Calculated properties

* Ba5Ag intermetallic (space group P4/mmm, no. 123), (110) surface, film thickness 8.8 Å: PET-MAD-S 1.6 (machine-learned potential) surface energy 0.32 J/m2
* χ-Fe5C2 (001), film thickness 7.3 Å: HSE density of states within about 0.2 eV of the Fermi level 0.199 states/eV per atom, spin polarisation near the Fermi level -60.97 %, largest spin moment on one atom 3.005 μB
* RbLiSnCl6 (rubidium lithium tin chloride) (space group P312, no. 149): HSE calculated band gap 4.47 eV
* TaZn7 intermetallic (space group Fm-3m, no. 225), substitutional Hg on the Zn site (Hg_Zn) (next to 12 Zn), 1 out of 28: LDA density of states within about 0.4 eV of the Fermi level 0.357 states/eV per atom
* Sc4As3Te (space group P63/mmc, no. 194), substitutional Ni on the As site (Ni_As) (site 1 of 2), 1 out of 18: r2SCAN+rVV10 density of states within about 0.4 eV of the Fermi level 0.361 states/eV per atom
* ZnCd3Ge4N8 (space group P1, no. 1): SevenNet-0 (machine-learned potential) shear modulus (Hill average) 64.35 GPa, Young's modulus (Hill average) 167.8 GPa, highest zone-centre vibration of the computed cell 722.5 cm⁻¹, energy of mixing from ZnGeN2 and CdGeN2 in the Pna21 structure 16.04 meV/atom, Poisson's ratio (Hill average) 0.304, longitudinal speed of sound in a polycrystal 5.993 km/s
* Sn3Ge3Se4Te2 (space group Cm, no. 8), substitutional As on the Te site (As_Te) (next to 4 Ge and 2 Sn), 25% As substitution: HSE calculated gap between filled and empty levels 0.000 eV
* ZrTi4Ir intermetallic (space group C2/m, no. 12): GGA-PBEsol volume 16.7 Å³/atom
* Sc2ZrPd3 intermetallic (space group P4/mmm, no. 123), (110) surface, film thickness 9.1 Å: HSE density of states within about 0.2 eV of the Fermi level 0.530 states/eV per atom
* MoMnIrSi (molybdenum manganese iridium silicide) (space group F-43m, no. 216), (110) surface, film thickness 4.2 Å: TM (remark: doubtful: it includes the strain energy of another functional's geometry) surface energy 2.74 J/m2
* ScTaO4 (scandium tantalum oxide) (space group P21, no. 4), (001) surface, film thickness 5.1 Å: MACE-MPA-0 (machine-learned potential) surface energy 1.52 J/m2
* TiCoGa2 intermetallic (space group Cmcm, no. 63), (001) surface, film thickness 6.2 Å: MACE-MPA-0 (machine-learned potential) surface energy 1.69 J/m2
* Nb2TeSeS2 (space group Pm, no. 6): rev-vdW-DF2 density of states within about 0.4 eV of the Fermi level 0.748 states/eV per atom
* LaZnAl2Si (space group I4mm), neutral Si-on-Zn antisite, 25-atom cell: WC density of states within about 0.4 eV of the Fermi level 0.427 states/eV per atom
* CsKMg2Sb2 (space group P4mm): AM05 electron effective mass 0.28 m_e
* NaCuZr2F11 (sodium copper zirconium fluoride) (space group P-1, no. 2), neutral F vacancy (V_F) (site 5 of 6), 30 atoms per supercell, pure elements as reference: r²SCAN formation energy 4.80 eV
* Y3PtGa3Sn2 (space group P-62m), (10-10) surface, 6.3 Å film: SG4 (remark: doubtful) density of states within about 0.2 eV of the Fermi level 0.499 states/eV per atom
* Cd4Se3Te (space group Pm, no. 6), neutral Cd vacancy (V_Cd) (site 2 of 4), 32-site supercell: LDA calculated widest gap near the Fermi level 0.526 eV, calculated gap between filled and empty levels 0.000 eV
* Al2SnTe (aluminum tin telluride) (space group I-42d, no. 122): r²SCAN volume 30.3 Å³/atom
* cubic Laves phase YbCo2, substitutional Mn on the Co site (Mn_Co), 1 out of 16: GGA-PBEsol (remark: doubtful) density of states within about 0.4 eV of the Fermi level 2.713 states/eV per atom, net spin moment of the cell 22.98 μB, largest spin moment on one atom 2.717 μB
* AlB2-type CrB2, substitutional Sn on the Cr site (Sn_Cr), 25% Sn substitution: HSE12s density of states within about 0.4 eV of the Fermi level 0.160 states/eV per atom, spin polarisation near the Fermi level -18.46 %, net spin moment of the cell 10.16 μB, largest spin moment on one atom 3.357 μB
* KCdFBrCl (space group Pm, no. 6): PBEsol+D3 electron effective mass 0.46 m_e
* LaPdGe2Si, thin (100)-oriented layer, thickness ≈ 11 Å, indices referred to the ordered cell, Y substituted for the outermost La: vdW-DF2 work function 4.45 eV
* B3As2Sb (space group I-4m2, no. 119), substitutional Ge on the As site (Ge_As), 1 out of 10: SCAN calculated widest gap near the Fermi level 0.994 eV, calculated gap between filled and empty levels 0.000 eV